First-principles data

Pt3Sb in I4/mmm / DFT (r2SCAN) / volume: 16.8 Å³ per atom
Sr2CdPb in Fm-3m / DFT (r2SCAN) / volume: 33.6 Å³ per atom
hexagonal NiIrSn in No. 194 / DFT (r2SCAN) / volume: 14.7 Å³ per atom
monoclinic Ba₄PtIr₂O₁₂ in No. 12 / DFT (r2SCAN) / volume: 13.9 Å³ per atom
rhombohedral Ni₂GaAlS₅ in No. 160 / r2SCAN+rVV10 / volume: 17.5 Å³ per atom
HfTe in I41md / DFT (r2SCAN) / volume: 23.5 Å³ per atom
rhombohedral AgNbN₂ in No. 166 / DFT (r2SCAN) / volume: 13.4 Å³ per atom
orthorhombic GeTaO₄ in No. 19 / DFT (r2SCAN) / volume: 15.0 Å³ per atom
Sn3Se5 in C2/m / r2SCAN+rVV10 / volume: 26.8 Å³ per atom
tetragonal Ni₄Pd₅Cu in No. 123 / DFT (LDA) / volume: 12.3 Å³ per atom
triclinic Fe₃Si₄O₁₂ in No. 1 / r2SCAN+U+rVV10 / volume: 11.9 Å³ per atom
MgCr2ZrTe5 in P21/m / r2SCAN+rVV10 / volume: 25.6 Å³ per atom